DFT results

Cl-terminated Si(100)-(2×1) (one Cl per dimer atom), surface Cl atom (bonded to Ti of the adsorbate; 2.8 Å above the adsorbate-free surface's top heavy atom) beside reacted TiI4 (split into ClI3Ti (with Cl from the slab, with no bond to the surface) and I (on Si)), areal coverage of 0.85 per square nanometer / r²SCAN+rVV10 (remark: other products may be lower) / distance from surface Cl to the bonded Ti atom of the adsorbate 2.18 Å
surface-hydroxylated bixbyite-structured Y2O3(111) bearing 3.1 bridge-bonded OH per nm², Cl atom (in Cl3Ti; bonded to Ti) of the adsorbed product of the step O-H* + TiCl4 → O-TiCl3* + HCl, areal coverage of 0.52 per square nanometer / r²SCAN+rVV10 (remark: the product may have lower forms) / bond length d(Cl-Ti) 2.29 Å / height along the surface normal, measured from the adsorbate-free slab's topmost heavy atom 2.7 Å
(OH + H)/GaAs(110) (one Ga-OH bond per top Ga, one As-H bond per top As), Cl atom (in Cl3Ti; bonded to Ti; accepting an H bond from O; one of 3 alike) of the adsorbed product of the step O-H* + TiCl4 → O-TiCl3* + HCl, areal coverage of 0.74 per square nanometer / r²SCAN+rVV10 (remark: the surface is metastable, as it has a lower form; the product may have lower forms) / bond length d(Cl-Ti) 2.22 Å / length of the hydrogen bond accepted from oxygen, measured between H and the acceptor 2.57 Å / height along the surface normal, measured from the adsorbate-free slab's topmost heavy atom 2.4 Å